An O atom (neighbours Zn at 1.95 Å (which has 4 O), Zn at 1.97 Å (5 O), Zn at 1.98 Å (4 O); H at 2.20 Å; 2.2 Å from the defect) with the most spin in its sphere at interstitial H (charge 0; as H on metal; nearest metals Zn at 1.6 Å, Zn at 1.7 Å, Ga at 2.6 Å, Zn at 2.7 Å and Zn at 2.9 Å) in amorphous Ga-Zn-O with Ga:Zn = 1:2 was studied in HSE06 on r2SCAN geometries (remark: a learned potential made the glass; the structure isn't a minimum in HSE06; this form is never the stable one in HSE06), where its s-orbital spin population in the atom's PAW sphere equals 0.009 electrons and its p-orbital spin population in the atom's PAW sphere equals 0.272 electrons.
Within HSE06 on r2SCAN geometries, an In atom (neighbours O at 2.16, 2.21, 2.30, 2.30 and 2.46 Å; nearest metal Zn at 3.11 Å; 2.21 Å from the defect) with the most spin in its sphere at an O vacancy (charge +1; the missing O was bonded to 1 In and 2 Zn; nearest metals Zn at 2.1 Å, Zn at 2.2 Å, In at 2.2 Å, Zn at 3.5 Å and In at 5.0 Å) in amorphous InGaZnO₄ with a low mass density of 5.24 g cm⁻³ (remark: a learned potential made the glass; this form is never the stable one in HSE06) is found to have a s-orbital spin population in the atom's PAW sphere of 0.151 electrons, a p-orbital spin population in the atom's PAW sphere of 0.056 electrons and a d-projected spin population within the atomic PAW sphere of 0.006 electrons.
An In atom (neighbours O at 2.06, 2.13, 2.18, 2.32 and 2.43 Å; nearest metal In at 3.18 Å; 6.34 Å from the defect) at an O vacancy (charge +1; the missing O was bonded to 1 In and 3 Zn; nearest metals Zn at 1.7 Å, In at 1.8 Å, Zn at 2.2 Å, Zn at 2.7 Å and In at 3.2 Å) in amorphous In-Zn-O with In:Zn = 1:2 was studied in LAK on r2SCAN geometries (remark: a learned potential made the glass; it may ionize in a larger cell; this form is never the stable one in HSE06), where its s-orbital spin population in the atom's PAW sphere equals 0.002 electrons, its p-orbital spin population in the atom's PAW sphere equals 0.000 electrons and its d-projected spin population within the atomic PAW sphere equals 0.000 electrons.
Within r²SCAN, a Zn atom (neighbours O at 1.97, 2.00, 2.04 and 2.05 Å; H at 2.11 Å; nearest metal Zn at 2.85 Å; 2.11 Å from the defect) at interstitial H (charge 0; as H on metal; nearest metals Zn at 1.6 Å, Zn at 2.1 Å, Zn at 2.8 Å, Zn at 3.2 Å and In at 3.3 Å) in a-In–Ga–Zn–O with cation ratio In:Ga:Zn = 1:1:2 (remark: a learned potential made the glass; the structure isn't a minimum in HSE06; this form is never the stable one in HSE06) is found to have a s-orbital spin population in the atom's PAW sphere of -0.006 electrons, a p-orbital spin population in the atom's PAW sphere of -0.005 electrons and a d-projected spin population within the atomic PAW sphere of 0.022 electrons.
An O atom (neighbours Ga at 1.83 Å (which has 3 O), Zn at 1.93 Å (4 O), Ga at 1.95 Å (6 O); 2.91 Å from the defect) at an O vacancy holding one H (charge 0; as H on metal; the missing O was bonded to 3 Ga; nearest metals Ga at 1.9 Å, Ga at 1.9 Å, Ga at 2.0 Å, Ga at 3.6 Å and Zn at 3.7 Å) in amorphous Ga-Zn-O with Ga:Zn = 5:1 was studied in r²SCAN (remark: a learned potential made the glass; this form is never the stable one in HSE06), where its s-orbital spin population in the atom's PAW sphere equals 0.012 electrons and its p-orbital spin population in the atom's PAW sphere equals 0.126 electrons.
An O atom (neighbours Ga at 1.88 Å (which has 3 O), In at 2.17 Å (5 O), In at 2.18 Å (6 O), Zn at 2.44 Å (6 O); 3.19 Å from the defect) at an O vacancy holding one H (charge 0; as H on metal; the missing O was bonded to 3 In and 1 Ga; nearest metals Ga at 1.8 Å, In at 2.4 Å, In at 2.5 Å, In at 2.6 Å and Ga at 3.4 Å) in a-In–Ga–Zn–O with cation ratio In:Ga:Zn = 2:1:2 was studied in r²SCAN (remark: a learned potential made the glass; it may ionize in a larger cell; this form is never the stable one in HSE06), where its s-orbital spin population in the atom's PAW sphere equals 0.006 electrons and its p-orbital spin population in the atom's PAW sphere equals 0.052 electrons.
A Zn atom (neighbours O at 1.89, 1.94 and 1.99 Å; H at 1.68 Å; nearest metal Ga at 3.16 Å; 1.68 Å from the defect) at an O vacancy holding one H (charge 0; as H on metal; the missing O was bonded to 2 Ga and 1 Zn; nearest metals Ga at 1.6 Å, Ga at 1.9 Å, Zn at 2.2 Å, Ga at 3.2 Å and Ga at 3.3 Å) in a-In–Ga–Zn–O with cation ratio In:Ga:Zn = 1:3:2 was studied in HSE06 on r2SCAN geometries (remark: a learned potential made the glass; this form is never the stable one in HSE06), where its s-orbital spin population in the atom's PAW sphere equals 0.018 electrons, its p-orbital spin population in the atom's PAW sphere equals 0.027 electrons and its d-projected spin population within the atomic PAW sphere equals 0.011 electrons.
Within HSE06 on r2SCAN geometries, a Ga atom (neighbours O at 1.85, 1.90 and 1.92 Å; H at 1.57 Å; nearest metal Ga at 2.94 Å; 1.57 Å from the defect) at an O vacancy holding one H (charge 0; as H on metal; the missing O was bonded to 1 Ga and 3 Zn; nearest metals Ga at 1.9 Å, Zn at 2.4 Å, Zn at 2.6 Å, Ga at 2.8 Å and Zn at 2.9 Å) in amorphous Ga-Zn-O with Ga:Zn = 1:1 (remark: a learned potential made the glass; this form is never the stable one in HSE06) is found to have a s-orbital spin population in the atom's PAW sphere of 0.003 electrons, a p-orbital spin population in the atom's PAW sphere of 0.005 electrons and a d-projected spin population within the atomic PAW sphere of 0.000 electrons.
An O atom (neighbours Ga at 1.85 Å (which has 3 O), Ga at 1.89 Å (5 O), Ga at 1.99 Å (5 O); 5.03 Å from the defect) at an O vacancy holding two H (charge +1; as one H on metal and a hydroxyl; the missing O was bonded to 3 Ga; nearest metals Ga at 2.0 Å, Ga at 2.2 Å, Ga at 2.6 Å, Ga at 2.7 Å and Ga at 2.9 Å) in amorphous Ga2O3 was studied in r²SCAN (remark: a learned potential made the glass; this form is never the stable one in HSE06), where its s-orbital spin population in the atom's PAW sphere equals 0.007 electrons and its p-orbital spin population in the atom's PAW sphere equals 0.046 electrons.
An In atom (neighbours O at 2.09, 2.09, 2.10 and 2.14 Å; nearest metal In at 3.01 Å; 2.12 Å from the defect) at an O vacancy (charge +1; the missing O was bonded to 4 In; nearest metals In at 1.9 Å, In at 2.1 Å, In at 2.1 Å, In at 2.5 Å and Zn at 3.2 Å) in a-In–Ga–Zn–O with cation ratio In:Ga:Zn = 5:1:3 was studied in HSE06 on r2SCAN geometries (remark: a learned potential made the glass; the structure isn't a minimum in HSE06; it may ionize in a larger cell; this form is never the stable one in HSE06), where its s-orbital spin population in the atom's PAW sphere equals 0.024 electrons, its p-orbital spin population in the atom's PAW sphere equals 0.025 electrons and its d-projected spin population within the atomic PAW sphere equals 0.010 electrons.
An O atom (neighbours Ga at 1.81 Å (which has 3 O), Ga at 1.93 Å (5 O), Zn at 2.07 Å (5 O), Ga at 2.28 Å (5 O); 3.01 Å from the defect) at an O vacancy (charge +1; the missing O was bonded to 2 Ga and 1 Zn; nearest metals Ga at 1.8 Å, Ga at 1.9 Å, Zn at 2.2 Å, Zn at 3.6 Å and Zn at 3.7 Å) in a-In–Ga–Zn–O with cation ratio In:Ga:Zn = 1:4:1 was studied in HSE06 on r2SCAN geometries (remark: a learned potential made the glass; this form is never the stable one in HSE06), where its s-orbital spin population in the atom's PAW sphere equals 0.003 electrons and its p-orbital spin population in the atom's PAW sphere equals 0.047 electrons.
Within r²SCAN, an O atom (neighbours Zn at 2.09 Å (which has 4 O), In at 2.14 Å (4 O), In at 2.15 Å (6 O), In at 2.33 Å (5 O); 2.88 Å from the defect) at an O vacancy (charge +1; the missing O was bonded to 4 In; nearest metals In at 2.1 Å, In at 2.2 Å, In at 2.5 Å, In at 2.6 Å and In at 3.6 Å) in amorphous In-Ga-Zn oxide (In:Ga:Zn = 3:1:1) (remark: a learned potential made the glass; the structure isn't a minimum in HSE06; this form is never the stable one in HSE06) is found to have a s-orbital spin population in the atom's PAW sphere of 0.004 electrons and a p-orbital spin population in the atom's PAW sphere of 0.058 electrons.
An O atom (neighbours In at 2.11 Å (which has 5 O), In at 2.21 Å (5 O), In at 2.21 Å (6 O), In at 2.34 Å (7 O); 2.97 Å from the defect) at an O vacancy holding two H (charge +1; as H2; the missing O was bonded to 1 In and 2 Ga; nearest metals Ga at 1.8 Å, In at 2.1 Å, Ga at 3.0 Å, Ga at 3.0 Å and Ga at 3.2 Å) in amorphous In-Ga-O with In:Ga = 1:1 was studied in LAK on r2SCAN geometries (remark: a learned potential made the glass; it may ionize in a larger cell; this form is never the stable one in HSE06), where its s-orbital spin population in the atom's PAW sphere equals 0.009 electrons and its p-orbital spin population in the atom's PAW sphere equals 0.070 electrons.
An In atom (neighbours O at 2.03, 2.04, 2.15 and 2.17 Å; nearest metal In at 3.07 Å; 2.57 Å from the defect) at an O vacancy (charge +1; the missing O was bonded to 2 In and 1 Zn; nearest metals In at 1.6 Å, Zn at 2.1 Å, In at 2.5 Å, In at 2.6 Å and Zn at 2.7 Å) in amorphous In-Zn oxide (In:Zn = 5:1) was studied in r²SCAN (remark: a learned potential made the glass; it may ionize in a larger cell; this form is never the stable one in HSE06), where its s-orbital spin population in the atom's PAW sphere equals 0.013 electrons, its p-orbital spin population in the atom's PAW sphere equals 0.009 electrons and its d-projected spin population within the atomic PAW sphere equals 0.005 electrons.
A Ga atom (neighbours O at 1.82, 1.84, 1.86 and 1.90 Å; nearest metal Zn at 2.82 Å; 3.23 Å from the defect) at an O vacancy (charge +1; the missing O was bonded to 2 Ga and 1 Zn; nearest metals Zn at 1.6 Å, Ga at 1.7 Å, Ga at 2.7 Å, Ga at 3.2 Å and Ga at 3.5 Å) in amorphous Ga-Zn-O with Ga:Zn = 2:1 was studied in HSE06 on r2SCAN geometries (remark: a learned potential made the glass; this form is never the stable one in HSE06), where its s-orbital spin population in the atom's PAW sphere equals -0.002 electrons, its p-orbital spin population in the atom's PAW sphere equals -0.002 electrons and its d-projected spin population within the atomic PAW sphere equals 0.000 electrons.
An O atom (neighbours Ga at 1.83 Å (which has 3 O), Ga at 1.88 Å (5 O), In at 2.13 Å (5 O); 3.09 Å from the defect) at an O vacancy (charge +1; the missing O was bonded to 2 Ga and 1 Zn; nearest metals Ga at 1.8 Å, Zn at 2.0 Å, In at 2.5 Å, Ga at 3.0 Å and Zn at 3.2 Å) in a-In–Ga–Zn–O with cation ratio In:Ga:Zn = 2:3:1 was studied in LAK on r2SCAN geometries (remark: a learned potential made the glass; it may ionize in a larger cell; this form is never the stable one in HSE06), where its s-orbital spin population in the atom's PAW sphere equals 0.007 electrons and its p-orbital spin population in the atom's PAW sphere equals 0.035 electrons.